Computed values

Within PBEsol with spin–orbit coupling + Landauer transport, the fcc Ir(111) / 7 atomic planes of bcc Ta(110) / fcc Ir(111) junction (listed from the bottom up, matched at 6:5:6 surface cells, strained by up to 0.9%, each crystal's close-packed rows turned from the last one's by 19° then 19°, the two leads twinned) (remark: the same calculation in r2SCAN missed its lab check on sharp joins of pure metals; an idealized interface) is found to have a specific resistance of 1.51 fΩ m², a ⟨R⟩, average electron reflection probability of 73.1 % and an area-normalised Landauer conductance, G/A of 0.4853 ×10¹⁵ S/m². Within PBEsol + Landauer transport, Sc substituting for Al at the asymmetric 35.4° grain boundary (1 -4 1)/(-11 -4 5) (Σ27) in L12 Al3Sc (antisites at 3.76 at./nm² in the lowest-energy distribution found) (remark: the same calculation in r2SCAN missed its lab check on pure metals' clean boundaries) is found to have a specific resistance of 2.08 fΩ m², a mean electron reflectance with the (1 -4 1) grain as the incident side of 54.8 %, a mean electron reflectance with the (-11 -4 5) grain as the incident side of 53.9 % and an area-normalised Landauer conductance, G/A of 0.2618 ×10¹⁵ S/m². Within LAK + Landauer transport, the Mo-terminated A15 Mo3Al(001) / 4 atomic planes of hcp Ru(0001) / Mo-terminated A15 Mo3Al(001) junction (bottom-up layer order, 4:15:4 surface meshes in the common cell, largest strain 2.3%, in-plane misorientation of close-packed rows 14° between layers 1 and 2 and 14° between layers 2 and 3) (remark: the same calculation in r2SCAN missed its lab check on sharp joins of pure metals; an idealized interface; a layer is distorted or partly rebuilt; a lower structure may exist) is found to have a specific resistance of 3.52 fΩ m², a ⟨R⟩, average electron reflection probability of 66.7 % and an area-normalised Landauer conductance, G/A of 0.1892 ×10¹⁵ S/m². the Σ3 (110)/(114)[1-10] asymmetric tilt grain boundary in rock-salt TiC was studied in r2SCAN + Landauer transport (remark: this method missed its lab check on pure metals' clean boundaries; may depend on the cell's size), where its specific resistance equals 16.6 fΩ m², its mean electron reflectance with the (110) grain as the incident side equals 84.2 %, its mean electron reflectance with the (114) grain as the incident side equals 84.0 % and its area-normalised Landauer conductance, G/A equals 0.05060 ×10¹⁵ S/m². the Σ3 (110)/(114)[1-10] asymmetric tilt grain boundary in rock-salt ZrN was studied in PBEsol + Landauer transport (remark: the same calculation in r2SCAN missed its lab check on pure metals' clean boundaries), where its specific resistance equals 1.41 fΩ m², its mean electron reflectance with the (110) grain as the incident side equals 61.9 %, its mean electron reflectance with the (114) grain as the incident side equals 60.3 % and its area-normalised Landauer conductance, G/A equals 0.4334 ×10¹⁵ S/m². the L12 Al3Sc(111) / C11b MoSi2(110) junction (stacking from bottom to top, 4:7 coincidence cell, strain ≤ 1.8%, close-packed rows rotated by 10° from one crystal to the next) was studied in r2SCAN + Landauer transport (remark: this method missed its lab check on sharp joins of pure metals; an idealized interface; sensitive to the cell, as the crystal has few channels), where its specific resistance equals 9.22 fΩ m², its mean probability of reflection for electrons arriving from the underlying Al3Sc equals 87.2 %, its R̄ (incident from the upper MoSi2) equals 39.5 % and its area-normalised Landauer conductance, G/A equals 0.06869 ×10¹⁵ S/m². the B20 CoSi(001) / 4 atomic planes of rock-salt TiN(001) / B20 CoSi(001) junction (bottom-up layer order, 1:2:1 surface meshes in the common cell, largest strain 2.4%, in-plane misorientation of close-packed rows 23° between layers 1 and 2 and 23° between layers 2 and 3) was studied in r2SCAN + Landauer transport (remark: this method missed its lab check on sharp joins of pure metals; an idealized interface; sensitive to the cell, as the crystal has few channels), where its specific resistance equals 437 fΩ m², its ⟨R⟩, average electron reflection probability equals 96.4 % and its area-normalised Landauer conductance, G/A equals 0.002207 ×10¹⁵ S/m². 15 atomic planes of B1 TaN(111), Ta-terminated, between CsCl-type NiAl(110) electrodes (bottom-up layer order, 8:11:8 surface meshes in the common cell, largest strain 2.4%, in-plane misorientation of close-packed rows 8° between layers 1 and 2 and 8° between layers 2 and 3) was studied in r2SCAN + Landauer transport (remark: this method missed its lab check on sharp joins of pure metals; an idealized interface; a layer is distorted or partly rebuilt; a lower structure may exist), where its specific resistance equals 3.36 fΩ m², its ⟨R⟩, average electron reflection probability equals 77.5 % and its area-normalised Landauer conductance, G/A equals 0.2309 ×10¹⁵ S/m². Within LAK + Landauer transport, the Σ11 (113)[1-10] symmetric tilt grain boundary in bcc W (remark: the same calculation in r2SCAN missed its lab check; may not be converged) is found to have a specific resistance of 1.48 fΩ m², a ⟨R⟩, average electron reflection probability of 52.7 % and an area-normalised Landauer conductance, G/A of 0.3563 ×10¹⁵ S/m². the Σ13 (510)[001] symmetric tilt grain boundary in CsCl-type NiAl was studied in LAK + Landauer transport (remark: the same calculation in r2SCAN missed its lab check on pure metals' clean boundaries), where its specific resistance equals 0.498 fΩ m², its ⟨R⟩, average electron reflection probability equals 32.9 % and its area-normalised Landauer conductance, G/A equals 0.6607 ×10¹⁵ S/m². Within LAK + Landauer transport, the Σ51 (551)[1-10] symmetric tilt grain boundary in CsCl-type RhAl (remark: the same calculation in r2SCAN missed its lab check on pure metals' clean boundaries) is found to have a specific resistance of 3.23 fΩ m², a ⟨R⟩, average electron reflection probability of 56.4 % and an area-normalised Landauer conductance, G/A of 0.1747 ×10¹⁵ S/m². the asymmetric 67° grain boundary (0 1 -3)/(-3 -2 3) in D023 Al3Zr was studied in LAK + Landauer transport (remark: the same calculation in r2SCAN missed its lab check on pure metals' clean boundaries; a form of nearly equal energy has another resistance), where its specific resistance equals 2.76 fΩ m², its mean electron reflectance with the (0 1 -3) grain as the incident side equals 51.8 %, its mean electron reflectance with the (-3 -2 3) grain as the incident side equals 55.0 % and its area-normalised Landauer conductance, G/A equals 0.1938 ×10¹⁵ S/m². the fcc Rh(111)/H/fcc Rh(111) junction with 7.1 H atoms per nm² (stacking from bottom to top, close-packed rows parallel, leads aligned) was studied in PBEsol + Landauer transport (remark: the same calculation in r2SCAN missed its lab check on sharp joins of pure metals; an idealized interface), where its specific resistance equals 0.0502 fΩ m², its ⟨R⟩, average electron reflection probability equals 9.96 % and its area-normalised Landauer conductance, G/A equals 1.982 ×10¹⁵ S/m². Within r2SCAN + Landauer transport, the asymmetric 35.4° grain boundary (1 -4 1)/(-11 -4 5) (Σ27) in fluorite CoSi2 (remark: this method missed its lab check on pure metals' clean boundaries; may depend on the cell's size) is found to have a specific resistance of 2.27 fΩ m², a mean electron reflectance with the (1 -4 1) grain as the incident side of 64.3 %, a mean electron reflectance with the (-11 -4 5) grain as the incident side of 64.7 % and an area-normalised Landauer conductance, G/A of 0.2839 ×10¹⁵ S/m². the Σ27 (552)[1-10] symmetric tilt grain boundary in fcc Al was studied in PBEsol + Landauer transport (remark: the same calculation in r2SCAN missed its lab check), where its specific resistance equals 0.383 fΩ m², its ⟨R⟩, average electron reflection probability equals 35.9 % and its area-normalised Landauer conductance, G/A equals 0.9358 ×10¹⁵ S/m². the CsCl-type NiAl(110) / CsCl-type IrAl(110) junction (lowest layer listed first, strain within 2.3%, close-packed rows parallel) was studied in PBEsol + Landauer transport (remark: the same calculation in r2SCAN missed its lab check on sharp joins of pure metals; an idealized interface), where its specific resistance equals 3.89 fΩ m², its mean probability of reflection for electrons arriving from the underlying NiAl equals 82.9 %, its R̄ (incident from the upper IrAl) equals 51.2 % and its area-normalised Landauer conductance, G/A equals 0.1723 ×10¹⁵ S/m². 7.5 F atoms per nm² between two MnP-type PtSi(010) crystals (listed in order from bottom to top, close-packed rows aligned in plane) was studied in LAK + Landauer transport (remark: the same calculation in r2SCAN missed its lab check on sharp joins of pure metals; an idealized interface), where its specific resistance equals 4.29 fΩ m², its ⟨R⟩, average electron reflection probability equals 64.7 % and its area-normalised Landauer conductance, G/A equals 0.1505 ×10¹⁵ S/m². the W(110)/W2N/W(110) heterostructure with bcc W and a melt-and-quench W2N layer of about 10 Å (energetically most favorable of 3 small supercell samples, bottom-to-top layer order, in-plane alignment with close-packed rows parallel) was studied in PBEsol with spin–orbit coupling + Landauer transport (remark: the same calculation in r2SCAN missed its lab check on sharp joins of pure metals; a learned potential made the glass; the film has reacted with the leads), where its specific resistance equals 4.15 fΩ m², its ⟨R⟩, average electron reflection probability equals 75.5 % and its area-normalised Landauer conductance, G/A equals 0.1818 ×10¹⁵ S/m². Within PBEsol + Landauer transport, the Σ55 (756)[11-2] symmetric tilt grain boundary in fcc Ir (remark: the same calculation in r2SCAN missed its lab check) is found to have a specific resistance of 0.454 fΩ m², a ⟨R⟩, average electron reflection probability of 46.7 % and an area-normalised Landauer conductance, G/A of 1.030 ×10¹⁵ S/m². Within LAK + Landauer transport, the 8.9° [111] asymmetric tilt grain boundary (0 1 -1)/(1 5 -6) in fcc Cu (remark: the same calculation in r2SCAN missed its lab check; a lower structure may exist; may depend on the cell's size; may not be converged) is found to have a specific resistance of 0.0541 fΩ m², a mean electron reflectance with the (0 1 -1) grain as the incident side of 6.14 %, a mean electron reflectance with the (1 5 -6) grain as the incident side of 5.73 % and an area-normalised Landauer conductance, G/A of 1.096 ×10¹⁵ S/m². the Σ55 (756)[11-2] symmetric tilt grain boundary in bcc Mo was studied in r2SCAN + Landauer transport (remark: this method missed its lab check; may not be converged), where its specific resistance equals 0.787 fΩ m², its ⟨R⟩, average electron reflection probability equals 48.7 % and its area-normalised Landauer conductance, G/A equals 0.6190 ×10¹⁵ S/m². Within LAK + Landauer transport, the Σ3 (55-1)/(117)[1-10] asymmetric tilt grain boundary in rock-salt TiN (remark: the same calculation in r2SCAN missed its lab check on pure metals' clean boundaries; a lower structure may exist) is found to have a specific resistance of 1.63 fΩ m², a mean electron reflectance with the (55-1) grain as the incident side of 68.0 %, a mean electron reflectance with the (117) grain as the incident side of 65.0 % and an area-normalised Landauer conductance, G/A of 0.4072 ×10¹⁵ S/m². Within r2SCAN + Landauer transport, the Si-terminated fluorite NiSi2(111) / 4 atomic planes of hcp Ru(0001) / Si-terminated fluorite NiSi2(111) junction (bottom/middle/top, surface cell ratio 7:13:7, ε_max = 2.2%, in-plane rotation of close-packed rows between adjacent crystals 5° (lower interface), 5° (upper interface), leads co-oriented) (remark: this method missed its lab check on sharp joins of pure metals; an idealized interface) is found to have a specific resistance of 4.05 fΩ m², a ⟨R⟩, average electron reflection probability of 71.0 % and an area-normalised Landauer conductance, G/A of 0.1755 ×10¹⁵ S/m². the CsCl-type RhAl(110) / 4 atomic planes of rock-salt TiN(001) / CsCl-type RhAl(110) junction (bottom-up layer order, 7:10:7 surface meshes in the common cell, largest strain 1%, in-plane misorientation of close-packed rows 9° between layers 1 and 2 and 9° between layers 2 and 3) was studied in LAK + Landauer transport (remark: the same calculation in r2SCAN missed its lab check on sharp joins of pure metals; an idealized interface), where its specific resistance equals 7.29 fΩ m², its ⟨R⟩, average electron reflection probability equals 74.0 % and its area-normalised Landauer conductance, G/A equals 0.1014 ×10¹⁵ S/m².